Simulation summary

compound	symmetry	case	functional	remark	result
ReS6W2	#187	-	MGGAC	-	DOS near E_F (about ±0.2 eV) 0.386 states/eV per atom
S3SeSn2TaTe2	#8	-	LDA	doubtful	DOS near E_F (about ±0.2 eV) 0.350 states/eV per atom
AgAl6CoCu2	#156	-	LDA	-	DOS near E_F (about ±0.2 eV) 0.202 states/eV per atom
InNi3	#194	4 GPa	HSE12s	-	DOS near E_F (about ±0.2 eV) 0.350 states/eV per atom; spin polarization ratio near the Fermi energy -40.87 %; maximum local spin moment 0.834 μB
Cd2In3TaZn	#12	in the unit cell of VZnCd2In3	vdW-DF	-	DOS near E_F (about ±0.2 eV) 0.249 states/eV per atom
AgCd3Cu2Mg2	#21	-	HSE06	-	DOS near E_F (about ±0.2 eV) 0.224 states/eV per atom
Fe2B3	Cmcm	-	r2SCAN	-	DOS near E_F (about ±0.2 eV) 0.468 states/eV per atom; spin polarization ratio near the Fermi energy -15.98 %; arithmetic mean of the Voigt and Reuss shear moduli 116.8 GPa; E_Hill 288.0 GPa; maximum local spin moment 2.381 μB; Poisson's ratio from the Hill-averaged bulk and shear moduli 0.233
Pb4Pd3	#12	-	SCAN	-	DOS near E_F (about ±0.2 eV) 0.436 states/eV per atom
Ge3PTa4	#166	-	r2SCAN	-	DOS near E_F (about ±0.2 eV) 0.347 states/eV per atom
SiTi5	#155	2.5 GPa	PBEsol	-	DOS near E_F (about ±0.2 eV) 0.928 states/eV per atom
SSe5TiZr2	#156	in the unit cell of TiPt2SSe5	rev-vdW-DF2	-	DOS near E_F (about ±0.2 eV) 0.286 states/eV per atom
TiMoNiAl5	P2	-	HSE06	-	DOS near E_F (about ±0.2 eV) 0.375 states/eV per atom
BaSe3W	#221	-	WC	-	DOS near E_F (about ±0.2 eV) 0.530 states/eV per atom
CuMnSc2Si4	#38	+2.4% isotropic strain within the (001) plane	BEEF-vdW	-	DOS near E_F (about ±0.2 eV) 0.500 states/eV per atom; energy relative to the unstrained structure 14.91 meV/atom; direction-averaged in-plane stress σ_ip (positive for tension) 6.739 GPa
Ge2MnTe4	R-3m	+1.5% biaxial strain in the (0001) plane	mBEEF	-	DOS near E_F (about ±0.2 eV) 0.417 states/eV per atom; spin polarization ratio near the Fermi energy 57.53 %; maximum local spin moment 3.985 μB
Ir3Zn4	R-3m	-	r2SCAN+rVV10	-	DOS near E_F (about ±0.2 eV) 0.586 states/eV per atom
MAX-phase CGaTa2	-	16 GPa	LDA	-	DOS near E_F (about ±0.2 eV) 0.350 states/eV per atom
Ba2N4PV	#99	-	r2SCAN	-	DOS near E_F (about ±0.2 eV) 0.189 states/eV per atom; spin polarization ratio near the Fermi energy 39.85 %; maximum local spin moment 1.021 μB
Au2IrLa4Rh3	#8	-	vdW-DF-cx	-	DOS near E_F (about ±0.2 eV) 0.698 states/eV per atom
CuSe6V2	#12	-	rev-vdW-DF2	-	DOS near E_F (about ±0.2 eV) 0.447 states/eV per atom
Nb5Se4	#87	+2% isotropic strain within the (110) plane	r2SCAN	-	DOS near E_F (about ±0.2 eV) 0.518 states/eV per atom; energy relative to the unstrained structure 9.785 meV/atom; direction-averaged in-plane stress σ_ip (positive for tension) 3.997 GPa
AuBiS	#1	in the unit cell of CuBiS	r2SCAN+D3(BJ)-ATM	-	DOS near E_F (about ±0.2 eV) 0.048 states/eV per atom
TiCo2Al	P4/mmm	-	r2SCAN	-	DOS near E_F (about ±0.2 eV) 0.717 states/eV per atom; average Fermi velocity 2.784 10⁵ m/s; Poisson's ratio from the Hill-averaged bulk and shear moduli 0.336
BiSb3Ti2	#42	+1% isotropic strain within the (001) plane	vdW-DF	-	DOS near E_F (about ±0.2 eV) 0.428 states/eV per atom; energy relative to the unstrained structure 2.024 meV/atom; direction-averaged in-plane stress σ_ip (positive for tension) 1.278 GPa
Fe2MnNi	#123	+1.6% isotropic strain within the (001) plane	PBEsol+SOC	doubtful	DOS near E_F (about ±0.2 eV) 1.049 states/eV per atom; maximum local spin moment 1.921 μB; maximum absolute m_orb over all atomic sites 0.047 μB
InPd3	#225	in the unit cell of Pd3Al	LDA	-	DOS near E_F (about ±0.2 eV) 0.347 states/eV per atom; average Fermi velocity 7.528 10⁵ m/s
Pd5SbTl	#123	-	revTPSS	-	DOS near E_F (about ±0.2 eV) 0.189 states/eV per atom
ordered Nb0.3Ta0.7	#12	in the unit cell of Nb3Mo7	PBEsol	-	DOS near E_F (about ±0.2 eV) 1.176 states/eV per atom
RhTa5	#65	uniaxially strained by +3% along [100]	r2SCAN	doubtful: the average over energy may be far from the value at the Fermi level itself, and can even change the other way	DOS near E_F (about ±0.2 eV) 0.679 states/eV per atom
Hf3NiO	#63	-	WC	-	DOS near E_F (about ±0.2 eV) 0.672 states/eV per atom
CuSr	#166	+0.75% isotropic strain within the (0001) plane	r2SCAN	-	DOS near E_F (about ±0.2 eV) 0.541 states/eV per atom; average Fermi velocity 5.209 10⁵ m/s; energy relative to the unstrained structure 0.718 meV/atom; direction-averaged in-plane stress σ_ip (positive for tension) 0.534 GPa
NiZn7	Fm-3m	-	r2SCAN	-	DOS near E_F (about ±0.2 eV) 0.235 states/eV per atom